Calculated properties

## Pd2AgZn (P-1)
r²SCAN+SOC results
calculated bandgap: 0.00 eV

## rhombohedral In2Ga2AsSb3 (R3m, no. 160)
HSE03 results
calculated bandgap: 0.00 eV

## orthorhombic CdSrBaP2 (Cmc21, no. 36)
r²SCAN results
calculated bandgap: 1.27 eV

## monoclinic AgSeO3 (P21/m, no. 11), constrained to the AgTeO3 lattice
HSEsol results
calculated bandgap: 2.17 eV

## monoclinic RuTa5 (C2/m, no. 12)
HSE results
calculated bandgap: 0.00 eV

## orthorhombic Mn6V3NbTa2 (Cmmm, no. 65), +2% (010) biaxial strain
mBEEF results
calculated bandgap: 0.00 eV

## L12 Pd3V, +1.6% (111) biaxial strain
HSE results
remark: not the ground state
calculated bandgap: 0.00 eV

## monoclinic TaZr2Se4Te2 (C2/m, no. 12)
BEEF-vdW results
calculated bandgap: 0.00 eV

## tetragonal RuNb2 (I4/mcm, no. 140), constrained to the Nb2Fe lattice
GGA-PBEsol results
calculated bandgap: 0.00 eV

## triclinic WTeCl4 (P-1, no. 2)
HSE06+D3(BJ) results
calculated bandgap: 1.41 eV

## trigonal Zn2AuErY2 (P-3m1, no. 164)
HSE results
calculated bandgap: 0.00 eV

## monoclinic Rb2K2AgF5 (C2/m, no. 12)
HSE results
calculated bandgap: 4.83 eV